second intermediate in the aqueous cleavage of the Ge-O bond of GeF3-OSiH3 (a cluster model of SiGe's oxide) by OH⁻, 3 further explicit waters, etchant at 1 mol/L, associative path; at this point: adduct; ωB97M-V/SMD//B3LYP-D4; Ge-O Wiberg bond order (bond to the leaving group) 0.60; IAO charge on the central Ge atom 1.80 e; IAO atomic charge on the departing O atom -1.01 e
intermediate in the aqueous cleavage of the Ge-O bond of Ge(OH)3-OSiH3 (a cluster model of SiGe's oxide) by Cl⁻, 3 further explicit waters, etchant at 1 mol/L, associative path; at this point: adduct; ωB97M-V/SMD//B3LYP-D4; Ge-O Wiberg bond order (bond to the leaving group) 0.58; IAO charge on the central Ge atom 1.63 e; IAO atomic charge on the departing O atom -0.99 e; Ge–Cl Wiberg index for the newly created bond 0.46
second TS in the aqueous Ge-O bond-breaking reaction between HF and the Ge(OH)2F-OGe(OH)3 cluster model of GeO2, 3 further explicit waters, etchant at 1 mol/L, associative path; at this point: H transfer; ωB97M-V/SMD//B3LYP-D4; Ge-O Wiberg bond order (bond to the leaving group) 0.67; IAO charge on the central Ge atom 1.81 e; IAO atomic charge on the departing O atom -0.92 e
second TS in the aqueous Ge-O bond-breaking reaction between HCl and the GeCl(OH)2-OGeH3 cluster model of GeO2, 3 further explicit waters, etchant at 1 mol/L, its parts already together, associative path; at this point: H transfer; ωB97M-V/SMD//B3LYP-D4; Ge-O Wiberg bond order (bond to the leaving group) 0.54; IAO charge on the central Ge atom 1.46 e; IAO atomic charge on the departing O atom -0.84 e
INT2 for Ge–O bond cleavage in Ge(OH)3-OGe(OH)3 (GeO2 cluster model) by aqueous H2PO4⁻, 3 further explicit waters, etchant at 1 mol/L, associative path; at this point: adduct; ωB97M-V/SMD//B3LYP-D4; Ge-O Wiberg bond order (bond to the leaving group) 0.30; IAO charge on the central Ge atom 1.74 e; IAO atomic charge on the departing O atom -0.81 e
third intermediate in the aqueous cleavage of the Ge-O bond of GeF3-OSiH3 (a cluster model of SiGe's oxide) by HCl, 3 further explicit waters, etchant at 1 mol/L, its parts already together, associative path; at this point: adduct; ωB97M-V/SMD//B3LYP-D4; Ge-O Wiberg bond order (bond to the leaving group) 0.42; IAO charge on the central Ge atom 1.69 e; IAO atomic charge on the departing O atom -0.83 e; Ge–Cl Wiberg index for the newly created bond 0.73
intermediate 1 in the scission of the Ge-O bond of GeO2 (cluster model Ge(OH)2F-OGe(OH)3) by H3PO4 in an aqueous medium, 3 further explicit waters, etchant at 1 mol/L, associative path; at this point: adduct; ωB97M-V/SMD//B3LYP-D4; Ge-O Wiberg bond order (bond to the leaving group) 0.70; IAO charge on the central Ge atom 1.79 e; IAO atomic charge on the departing O atom -0.94 e
second transition state in the aqueous cleavage of the Ge-O bond of GeCl2(OH)-OGeH3 (a cluster model of GeO2) by H2O2 (keeping its O-O bond), 3 further explicit waters, etchant at 1 mol/L, associative path; at this point: H transfer; ωB97M-V/SMD//B3LYP-D4; Ge-O Wiberg bond order (bond to the leaving group) 0.56; IAO charge on the central Ge atom 1.43 e; IAO atomic charge on the departing O atom -0.84 e
the first intermediate in the aqueous cleavage of the Ge-O bond of Ge(OH)3-OH by HF2⁻, 3 further explicit waters, etchant at 1 mol/L, associative path; at this point: adduct; ωB97M-V/SMD//B3LYP-D4; Ge-O Wiberg bond order (bond to the leaving group) 0.68; IAO charge on the central Ge atom 1.76 e; IAO atomic charge on the departing O atom -0.85 e; Ge–F Wiberg index for the newly created bond 0.46
second transition state in the aqueous cleavage of the Ge-O bond of Ge(OH)2F-OSiH3 (a cluster model of SiGe's oxide) by HCl, 3 further explicit waters, etchant at 1 mol/L, its parts already together, associative path; at this point: H transfer; ωB97M-V/SMD//B3LYP-D4; Ge-O Wiberg bond order (bond to the leaving group) 0.44; IAO charge on the central Ge atom 1.62 e; IAO atomic charge on the departing O atom -0.88 e
the first intermediate in the aqueous cleavage of the Ge-O bond of Ge(OH)3-OSi(OH)3 (a cluster model of SiGe's oxide) by HF, 3 further explicit waters, etchant at 1 mol/L, associative path; at this point: adduct; ωB97M-V/SMD//B3LYP-D4; Ge-O Wiberg bond order (bond to the leaving group) 0.65; IAO charge on the central Ge atom 1.77 e; IAO atomic charge on the departing O atom -0.99 e; Ge–F Wiberg index for the newly created bond 0.47
first intermediate in the aqueous cleavage of the Ge-O bond of Ge(OH)3-OSiH3 (a cluster model of SiGe's oxide) by acid hydrolysis with H3O⁺, 3 further explicit waters, etchant at 1 mol/L, associative path; at this point: adduct; ωB97M-V/SMD//B3LYP-D4; Ge-O Wiberg bond order (bond to the leaving group) 0.65; IAO charge on the central Ge atom 1.75 e; IAO atomic charge on the departing O atom -1.00 e
2nd intermediate of Ge-O scission in GeO2 wet etching (etchant H3PO4, water solvent, cluster model Ge(OH)2F-OGe(OH)3), 3 further explicit waters, etchant at 1 mol/L, associative path; at this point: adduct; ωB97M-V/SMD//B3LYP-D4; Ge-O Wiberg bond order (bond to the leaving group) 0.36; IAO charge on the central Ge atom 1.80 e; IAO atomic charge on the departing O atom -0.80 e
intermediate 1 in the scission of the Ge-O bond of GeO2 (cluster model GeF3-OGe(OH)3) by HCl in an aqueous medium, 3 further explicit waters, etchant at 1 mol/L, its parts already together, associative path; at this point: adduct; ωB97M-V/SMD//B3LYP-D4; Ge-O Wiberg bond order (bond to the leaving group) 0.73; IAO charge on the central Ge atom 1.91 e; IAO atomic charge on the departing O atom -0.93 e
third transition state in the aqueous cleavage of the Ge-O bond of Ge(OH)F2-OGe(OH)3 (a cluster model of GeO2) by H2O2 (keeping its O-O bond), 3 further explicit waters, etchant at 1 mol/L, associative path; at this point: H transfer; ωB97M-V/SMD//B3LYP-D4; Ge-O Wiberg bond order (bond to the leaving group) 0.61; IAO charge on the central Ge atom 1.77 e; IAO atomic charge on the departing O atom -0.96 e
the third transition state in the aqueous cleavage of the Ge-O bond of Ge(OH)3-OGe(OH)3 (a cluster model of GeO2) by H2O2 (keeping its O-O bond), 3 further explicit waters, etchant at 1 mol/L, associative path; at this point: Ge-O breaks; ωB97M-V/SMD//B3LYP-D4; Ge-O Wiberg bond order (bond to the leaving group) 0.17; IAO charge on the central Ge atom 1.76 e; IAO atomic charge on the departing O atom -0.83 e
intermediate in the aqueous cleavage of the Ge-O bond of GeH2(SiH3)-OH (a cluster model of SiGe) by H2O2 (keeping its O-O bond), 3 further explicit waters, etchant at 1 mol/L, associative path; at this point: adduct; ωB97M-V/SMD//B3LYP-D4; Ge-O Wiberg bond order (bond to the leaving group) 0.47; IAO charge on the central Ge atom 0.63 e; IAO atomic charge on the departing O atom -0.90 e
the fourth transition state in the aqueous cleavage of the Ge-O bond of Ge(OH)2F-OSiH3 (a cluster model of SiGe's oxide) by HF2⁻, 3 further explicit waters, etchant at 1 mol/L, associative path; at this point: Ge-O breaks; ωB97M-V/SMD//B3LYP-D4; Ge-O Wiberg bond order (bond to the leaving group) 0.06; IAO charge on the central Ge atom 1.83 e; IAO atomic charge on the departing O atom -0.92 e
fourth transition state in the aqueous cleavage of the Ge-O bond of GeCl2(OH)-OGeH3 (a cluster model of GeO2) by water, 3 further explicit waters, in pure water, associative path; at this point: Ge-O breaks; ωB97M-V/SMD//B3LYP-D4; Ge-O Wiberg bond order (bond to the leaving group) 0.18; IAO charge on the central Ge atom 1.43 e; IAO atomic charge on the departing O atom -0.83 e
second transition state in the aqueous cleavage of the Ge-O bond of Ge(OH)3-OSiH3 (a cluster model of SiGe's oxide) by HF with H3O⁺, 3 further explicit waters, etchant at 1 mol/L, its parts already together, associative path; at this point: H transfer; ωB97M-V/SMD//B3LYP-D4; Ge-O Wiberg bond order (bond to the leaving group) 0.47; IAO charge on the central Ge atom 1.77 e; IAO atomic charge on the departing O atom -0.90 e
the first transition state in the aqueous cleavage of the Ge-O bond of Ge(OH)3-OH by F⁻, 3 further explicit waters, etchant at 1 mol/L, associative path; at this point: Ge-F forms; ωB97M-V/SMD//B3LYP-D4; Ge-O Wiberg bond order (bond to the leaving group) 0.73; IAO charge on the central Ge atom 1.75 e; IAO atomic charge on the departing O atom -0.90 e; Wiberg bond index (WBI) for the incipient Ge–F bond 0.12
second transition state in the aqueous cleavage of the Ge-O bond of GeF3-OSiH3 (a cluster model of SiGe's oxide) by OH⁻, 3 further explicit waters, etchant at 1 mol/L, associative path; at this point: Ge-O forms; ωB97M-V/SMD//B3LYP-D4; Ge-O Wiberg bond order (bond to the leaving group) 0.70; IAO charge on the central Ge atom 1.83 e; IAO atomic charge on the departing O atom -0.98 e; Wiberg bond index (WBI) for the incipient Ge–O bond 0.06
the first transition state in the aqueous cleavage of the Ge-O bond of Ge(OH)3-OSiH3 (a cluster model of SiGe's oxide) by NH3, 3 further explicit waters, etchant at 1 mol/L, associative path; at this point: Ge-N forms; ωB97M-V/SMD//B3LYP-D4; Ge-O Wiberg bond order (bond to the leaving group) 0.65; IAO charge on the central Ge atom 1.75 e; IAO atomic charge on the departing O atom -0.97 e; Wiberg bond index (WBI) for the incipient Ge–N bond 0.11
the first intermediate in the aqueous cleavage of the Ge-O bond of Ge(OH)3-OGeH3 (a cluster model of GeO2) by F⁻, 3 further explicit waters, etchant at 1 mol/L, associative path; at this point: adduct; ωB97M-V/SMD//B3LYP-D4; Ge-O Wiberg bond order (bond to the leaving group) 0.60; IAO charge on the central Ge atom 1.74 e; IAO atomic charge on the departing O atom -0.94 e; Ge–F Wiberg index for the newly created bond 0.46